Computed values

Na3AlP2 (C2/c, no. 15), neutral vacancy on the Al sublattice, periodic cell with 24 atoms by HSE06 → theoretical widest gap in the density of states around EF 1.012 eV, theoretical E_LUMO − E_HOMO 0.342 eV, net spin magnetization integrated over the cell 3 μB, highest spin moment of any atom 0.299 μB